Calculated properties

Task: estimate the LDA result for tetragonal Au2In3Ag (P-4m2, no. 115).
Answer: formation energy from the elements -0.17 eV/atom

Q: What does optB88-vdW give for monoclinic lithium metagermanate (Cc, no. 9)?
A: The formation energy from the elements is -2.08 eV/atom.

Q: What does r2SCAN+SOC give for tetragonal BaAuCd3 (I4mm, no. 107)?
A: The formation energy from the elements is -0.44 eV/atom.

Task: estimate the rev-vdW-DF2 result for Na2CdGeSe4 (I-4) (remark: doubtful: it includes the strain energy of another functional's geometry).
Answer: formation energy from the elements -0.68 eV/atom

Q: What does rev-vdW-DF2 give for Cu2HgSnTe4 (I-42m)?
A: The formation energy from the elements is -0.10 eV/atom.

Q: What does PBEsol give for trigonal HfZr4VN6 (P3m1, no. 156) (remark: not the ground state; doubtful)?
A: The formation energy from the elements is -1.76 eV/atom.

Q: What does PET-OMAD-S (machine-learned potential) give for triclinic MgZnCdSe2Te (P1, no. 1)?
A: The formation energy from the elements is -0.71 eV/atom.

Q: What does LDA give for trigonal Sn2P2Te5 (P-3m1, no. 164)?
A: The formation energy from the elements is 0.00 eV/atom.

Task: estimate the HSE06 result for orthorhombic Y2Ir2Ag (Immm, no. 71).
Answer: formation energy from the elements -0.71 eV/atom

Task: estimate the PET-OMat-S (machine-learned potential) result for monoclinic Ca2Sc3GaTe8 (Pm, no. 6).
Answer: formation energy from the elements -1.04 eV/atom

Task: estimate the RPA@r2SCAN result for tetragonal Pt2CuAl (I4/mmm, no. 139).
Answer: formation energy from the elements -0.74 eV/atom

Q: What does PBEsol give for monoclinic LuNbS4 (C2/c, no. 15)?
A: The formation energy from the elements is -1.32 eV/atom.